Calculations on HfNiSi4 in P2/c, monoclinic with DFT-PBEsol yield a DOS within ~0.4 eV of E_F of 0.316 states/eV per atom.
With GFN1-xTB (tight binding), we obtain for Mo3ReS8 in Pmm2, orthorhombic (+1% uniaxial deformation along [001]) (remark: doubtful: it relaxed to a cell whose proportions differ from the given one's by over 8%) a DOS within ~0.4 eV of E_F of 0.233 states/eV per atom, a total energy per atom referenced to zero strain of 0.501 meV/atom and a longitudinal stress in uniaxial tension (+) or compression (−) of 1.026 GPa.